| Crystal | System | Method | Remark | C_Q (e²qQ/h) of ¹⁷O [MHz] |
|---|---|---|---|---|
| amorphous InGaZnO₄ cooled from the melt at 3 K/ps | O atom (bonded to 2 In and 1 Ga; 3.29 Å from the defect) at interstitial H (charge -1; as a hydroxyl; nearest metals Ga at 2.3 Å, Ga at 2.5 Å, In at 2.7 Å, In at 2.9 Å and Ga at 2.9 Å) | HSE06 on r²SCAN geometries | such values missed their lab check; a learned potential made the glass; it may ionize in a larger cell; metals trap two of the electrons, and in HSE06 such forms are almost never as stable as charge +1; includes a lasting rearrangement of the glass | 4.99 |